r2SCAN run on Nb3V2Ge (space group C2) finished: crystallographic density Dx = 7.89 g/cm^3, formation energy ΔEcp relative to the most competing phases = 39 meV/atom, cohesive energy Ec = 5.67 eV per atom, N(EF) = 1.01 per eV per atom
r2SCAN run on Ba2Sc2Se5 (space group C2/m, No. 12) finished: crystallographic density Dx = 4.99 g/cm^3, formation energy ΔEcp relative to the most competing phases = 79 meV/atom, cohesive energy Ec = 4.86 eV per atom
r2SCAN run on GaGe2Bi (space group R3m, No. 160) finished: crystallographic density Dx = 6.42 g/cm^3, formation energy ΔEcp relative to the most competing phases = 94 meV/atom, cohesive energy Ec = 3.14 eV per atom, N(EF) = 0.09 per eV per atom
r2SCAN run on Mn4Ir2Si (space group Pmmm) finished: crystallographic density Dx = 10.37 g/cm^3, formation energy ΔEcp relative to the most competing phases = 147 meV/atom, cohesive energy Ec = 4.91 eV per atom, N(EF) = 0.30 per eV per atom
r2SCAN run on Mn4Ge (space group I4/m) finished: crystallographic density Dx = 6.82 g/cm^3, cohesive energy Ec = 3.49 eV per atom, N(EF) = 0.438 per eV per atom
r2SCAN run on Sr2Nb2O5 (space group I4/mmm) finished: crystallographic density Dx = 5.69 g/cm^3, formation energy ΔEcp relative to the most competing phases = 45 meV/atom, cohesive energy Ec = 6.28 eV per atom, N(EF) = 0.24 per eV per atom
r²SCAN+rVV10 run on LiOH·H2O (space group C2/m, No. 12) finished: crystallographic density Dx = 1.59 g/cm^3, formation energy ΔEcp relative to the most competing phases = -20 meV/atom, cohesive energy Ec = 3.78 eV per atom; vs measured: density 1510 kg/m³ (monoclinic, 298 K)
r2SCAN run on NbMnBe2 (space group R-3m, No. 166) finished: crystallographic density Dx = 5.78 g/cm^3, formation energy ΔEcp relative to the most competing phases = 88 meV/atom, cohesive energy Ec = 4.41 eV per atom, N(EF) = 0.26 per eV per atom
r²SCAN+rVV10 run on defect zinc-blende Si3P4 finished: crystallographic density Dx = 2.66 g/cm^3, cohesive energy Ec = 4.24 eV per atom
r²SCAN+rVV10 run on Ir3Pt2P2 (space group Cmcm) finished: crystallographic density Dx = 16.64 g/cm^3, cohesive energy Ec = 6.30 eV per atom, N(EF) = 0.449 per eV per atom
r2SCAN run on VCr3Ni3 (space group I4mm, No. 107) finished: crystallographic density Dx = 7.59 g/cm^3, formation energy ΔEcp relative to the most competing phases = 122 meV/atom, cohesive energy Ec = 4.16 eV per atom, N(EF) = 0.80 per eV per atom
r2SCAN run on Zn3PtO5 (space group Pmn2_1, No. 31) finished: crystallographic density Dx = 7.68 g/cm^3, formation energy ΔEcp relative to the most competing phases = 9 meV/atom, cohesive energy Ec = 4.01 eV per atom